Computed values

CrAg3S4 (I-42m), neutral S vacancy, 32-atom cell | DFT (r2SCAN) | largest host-atom relaxation distance: 0.982 angstrom
Ba1 Cu1 Ga3 (I4mm), neutral O interstitial (O_i), periodic cell with 25 atoms | DFT (r2SCAN) | largest host-atom relaxation distance: 0.275 angstrom
Al1 In6 P5 Sb2 (P1), neutral O interstitial (O_i), periodic cell with 28 atoms | DFT (r2SCAN) | largest host-atom relaxation distance: 0.476 angstrom
N6 Ti5 Zr1 (P4/mmm), neutral native N interstitial (N_i), periodic cell with 48 atoms | DFT (r2SCAN) | largest host-atom relaxation distance: 0.642 angstrom